Computed values

compound & space group & functional & volume [Å³/atom] \\
\hline
hafnium trifluoride (HfF₃) & Pm3̄m & r2SCAN+rVV10 & 18.0 \\
NpWO₆ & Pc & r2SCAN+U & 15.0 \\
Sc5As4Se & I4/m & r2SCAN & 20.5 \\
WMo₃S₈ & P6₃/mmc & HSE06+D3 & 16.7 \\